amorphous phase of InGaZnO$_{4}$ (3 K/ps quench), Zn atom (bonded to 4 O; 3.47 Å from the defect) at interstitial H (charge +1; as a hydroxyl; nearest metals In at 2.5 Å, In at 2.7 Å, In at 2.7 Å, Zn at 2.7 Å and Ga at 2.7 Å) by LAK on r2SCAN geometries (remark: such values missed their lab check; a learned potential made the glass) -> quadrupole coupling C_Q of ⁶⁷Zn 25.6 MHz
zinc-blende AlP (F-43m), Zr on Al's site, charge +1 by HSE06 (remark: from a small supercell, whose images affect the defect strongly) -> on-site force constant of Zr (in any direction) 14.3 eV/Å²
antipolar o-ZrO$_{2}$ (Pbca) with Ce substituted at 6.25% of the cation sites, +1% biaxial strain relative to the polar phase's (001) plane, lowest-energy orientation for this phase, one Zr$_{30}$Ce$_{2}$O$_{64}$ SQS cell by r2SCAN+rVV10 -> volume per cation site 34.46 Å³, mean in-plane stress (positive if tensile) 3.5 GPa
gas-phase ion-pair dissociation e⁻ + SiCl$_{2}$(NH$_{2}$) → SiCl(NH$_{2}$)⁺ + Cl⁻ + e⁻ by CCSD(T)//ωB97X-D3(BJ) (remark: not checked against measurements) -> thermochemical threshold energy at 0 K 8.12 eV
vapor-phase conversion of In(CH$_{3}$)$_{3}$ and SiH$_{2}$Cl$_{2}$ into InH(CH$_{3}$)$_{2}$ and SiHCl$_{2}$CH$_{3}$ by exchange of ligands by transition-state theory with Eckart tunneling on ωB97M-V//ωB97X-D3(BJ) (remark: not checked against measurements) -> log10 of the reaction probability per collision (100 °C, high-pressure limit) -17.9, log10 of the reaction probability per collision (200 °C, high-pressure limit) -15.5, log10 of the reaction probability per collision (300 °C, high-pressure limit) -13.9, log10 of the reaction probability per collision (400 °C, high-pressure limit) -12.7
MoP (P$\bar{6}$m2, no. 187), free-standing (0001) nanofilm (thickness 1.11 nm), 7-atomic-layer slab, Mo termination on both surfaces, ordered F overlayer adsorbed on the upper one at a coverage of 5.5 atoms/nm² by RPBE on rescaled r2SCAN geometries (remark: not checked against measurements) -> adsorption energy per F atom (against ½ F2, negative if bound, without zero-point energy) -3.77 eV
BMe3 adsorbed on bare Cu(111), 1.14 intact molecules per nm² by r2SCAN+rVV10 -> net Bader charge on the adsorbate -0.07 e, work function change on adsorption -0.51 eV
pristine C54 TiSi$_{2}$(001), Cl atom (bonded to Si, and to Ti of the surface; one of 2 alike) of intact adsorbed SiCl4, areal coverage of 0.64 per square nanometer by r2SCAN ΔSCF on r2SCAN+rVV10 geometries (remark: its lab check passed, but had no case like this; the thin slab distorts; the surface is metastable, as it has a lower form; at best metastable, as a reacted form is lower) -> core-level Cl 2p3/2 binding energy (from the Fermi level, calibrated to one measured line) 201.09 eV
amorphous Ga-Zn oxide (Ga:Zn = 5:1), Ga atom (bonded to 5 O; 3.43 Å from the defect) at an O vacancy holding one H (charge +1; as H on metal; the missing O was bonded to 3 Ga; nearest metals Ga at 1.8 Å, Ga at 2.0 Å, Ga at 2.0 Å, Zn at 3.2 Å and Ga at 3.4 Å) by r2SCAN (remark: such values missed their lab check; a learned potential made the glass; includes a lasting rearrangement of the glass; the sign means little, as η is near 1) -> quadrupole coupling C_Q of ⁷¹Ga -20.8 MHz, field-gradient asymmetry η 0.99
tetragonal BaTiO$_{3}$ (P4mm, no. 99), Sb substituting for Ba by r2SCAN (remark: the perfect host is probably unstable at 0 K) -> distance from the Sb atom to its nearest neighbour, O (charge +3) 1.98 Å, displacement of the Sb atom from the lattice site (charge +3) 0.95 Å, distance from the Sb atom to its nearest neighbour, O (charge +1) 2.12 Å, displacement of the Sb atom from the lattice site (charge +1) 0.74 Å
β-Si3N4(0001) with 6.0 NH2 and 6.0 NH per nm², band of the rock of NH2 bonded to Si (one mode per cell) at the reacting site before the step N-MoCl4* + NH3 → N-MoCl3(NH2)* + HCl (earlier: MoCl5 binds at N-H and loses Cl as HCl; one surface proton had also moved), 1.5 nm² cell by r2SCAN+rVV10 (remark: such values missed their lab check in r2SCAN+rVV10; less sure, as it couples to atoms that were held) -> harmonic wavenumber 881 cm-1, harmonic wavenumber with D in place of H 663 cm-1
the reaction H2O* → OH* + H* on Mo(110) precovered with 2.3 (Cp) per nm², 1.75 nm² cell by r2SCAN+rVV10//rev-vdW-DF2 (remark: the same calculation in rev-vdW-DF2 missed its lab check on clean surfaces' barriers) -> activation barrier from the adsorbed reactant 0.35 eV, reverse activation barrier from the separately adsorbed products 1.91 eV
native copper oxide modeled as Cu$_{2}$O(100) with 5.6 bridging OH nm⁻², reaction C4H12NSi* + H2O → C4H13NOSi + H* at a full inhibitor layer of bis(dimethylamino)dimethylsilane (bound by SiMe2(NMe2)2 + H* → SiC4H12N* + C2H7N; 1.4 per nm²), 1.43 nm² periodic slab model by r2SCAN+rVV10 (remark: this method missed its lab check on layers' densities and losses) -> activation barrier (from the adsorbed state) 1.75 eV, transition-state energy (relative to the separated reactants) 1.06 eV, reaction energy (from the separated reactants to the adsorbed products) -0.20 eV, reaction energy (from the separated reactants to the separated products) 0.88 eV, desorption energy of the gaseous product 1.08 eV
monoclinic As$_{2}$Se$_{3}$ (P2$_{1}$/c, no. 14), B interstitial defect, chemical potentials referenced to the elemental phases by rev-vdW-DF2 with HSE06 band edges (remark: a lower state may be missing; not checked against measurements) -> formation energy with Fermi level in mid gap 1.15 eV, most stable charge with Fermi level in mid gap 1 e
second transition state in the aqueous cleavage of the Ge-Si bond of Ge(OSiH3)3-SiH3 (a cluster model of SiGe under its native oxide) by OH⁻, 3 further explicit waters, etchant at 1 mol/L, associative path; at this point: Ge-Si breaks by ωB97M-V/SMD//B3LYP-D4 -> Ge-Si Wiberg bond order (bond to the leaving group) 0.13, intrinsic atomic orbital charge on the central Ge 1.74 e, intrinsic atomic orbital charge on the leaving Si -0.26 e
scission of surface-bound SiCl$_{3}$CH$_{3}$ into surface-bound CH$_{3}$ and SiCl$_{3}$ on Ir(111) by harmonic transition-state theory on r2SCAN+rVV10//rev-vdW-DF2 (remark: the same calculation in rev-vdW-DF2 missed its lab check on barriers; only an estimate, as no saddle converged) -> log10 of the forward rate constant in s⁻¹ (200 °C) 6.2, log10 of the forward rate constant in s⁻¹ (300 °C) 7.2, log10 of the forward rate constant in s⁻¹ (400 °C) 7.9, log10 of the backward rate constant in s⁻¹ (300 °C, per site at unit coverages) -3.7, log10 of the reaction probability per collision from the gas (300 °C) -3.1
amorphous mixed oxide of indium, gallium and zinc in the atomic proportions 1:2:1, O atom (bonded to 2 Ga and 1 Zn; 3.06 Å from the defect) at an O vacancy (charge +2; the missing O was bonded to 2 In and 1 Ga; nearest metals In at 2.4 Å, Ga at 2.6 Å, Ga at 2.8 Å, In at 3.0 Å and Ga at 3.2 Å) by HSE06 on r2SCAN geometries (remark: such values missed their lab check; a learned potential made the glass) -> quadrupole coupling C_Q of ¹⁷O 5.39 MHz
Ta in place of one Si atom 4.6 Å below the Si-terminated NiSi2(111) surface by r2SCAN+rVV10 on rescaled rev-vdW-DF2 geometries (remark: the same calculation in rev-vdW-DF2 missed its lab check on pure metals) -> substitution energy (Ta taken from solid Ta, Si returned to solid Si) 1.01 eV
clean Si(001)-2×1 with −1.5% in-plane biaxial strain, neutral Sb atom on Si's site, 2.29 nm² simulation cell by HSE06-D3(BJ)//r2SCAN+rVV10 (remark: r2SCAN+rVV10 missed its lab check; its electronic state is in doubt; may include the trapping of the dopant's carrier) -> segregation energy from the ninth atomic layer to the top atomic layer (negative if favourable) -1.68 eV, segregation energy from the ninth atomic layer to the second atomic layer (negative if favourable) -0.48 eV, segregation energy from the ninth atomic layer to the third atomic layer (between the dimer rows) (negative if favourable) -0.32 eV, segregation energy from the ninth atomic layer to the third atomic layer (under a dimer row) (negative if favourable) -0.13 eV, segregation energy from the ninth atomic layer to the fourth atomic layer (between the dimer rows) (negative if favourable) -0.32 eV, segregation energy from the ninth atomic layer to the fourth atomic layer (under a dimer row) (negative if favourable) -0.21 eV
slab model of the orthorhombic Pca21 HfO$_{2}$ (011) surface (free-standing, 12 cation layers), polar axis [001], adsorbed species: OH⁻ (positive face) and H⁺ (negative face), 1 each per 37 Å² by one-shot HSE06 on r2SCAN+rVV10 orbitals and geometries (remark: not checked against measurements; sensitive to the arrangement of H; the k-mesh can miss a band edge) -> ionisation energy (polarization's positive face) 7.72 eV, ionisation energy (polarization's negative face) 6.23 eV, electron affinity (polarization's positive face) 2.72 eV, electron affinity (polarization's negative face) 1.23 eV, calculated band gap (counting any surface states) 5.0 eV
diamond cubic Si (Fd$\bar{3}$m, no. 227), Be interstitial defect, +2 charge state, T$_{d}$ symmetry by HSE06 at r2SCAN's lattice -> mean distance from Be to 4 Si neighbours (for the defect's Be, 64-site cell, one k-point) 2.407 Å
single Mo adatom on one pseudomorphic layer of Pt grown on W(110) by RPBE (remark: the same calculation in r2SCAN+rVV10 missed its lab check on metal adatoms; functionals disagree on its spin; the added element's arrangement is assumed) -> adsorption energy from the free atom (negative if bound) -2.984 eV
wurtzite AlN (P6$_{3}$mc, no. 186), Ti substituting for Al, uncharged, spin moment 1 μ$_{B}$ per defect, 1e20 defects per cm³ by r2SCAN + T-matrix and Boltzmann transport (remark: this method missed its lab check; leaves out scattering by the defect's spin or reorientation) -> mean phonon-defect scattering rate from the force-constant change alone (2 THz) 0.63 ns⁻¹, mean phonon-defect scattering rate from the force-constant change alone (3 THz) 4.0 ns⁻¹, mean phonon-defect scattering rate from the force-constant change alone (4 THz) 22 ns⁻¹, mean phonon-defect scattering rate from the force-constant change alone (6 THz) 140 ns⁻¹, mean phonon-defect scattering rate from the force-constant change alone (8 THz) 69 ns⁻¹, mean phonon-defect scattering rate from the force-constant change alone (12 THz) 42 ns⁻¹
Sr$_{2}$HfO$_{4}$ (P4$_{2}$/ncm, no. 138) by PBEsol (remark: this method missed its lab check) -> calculated band gap 3.7 eV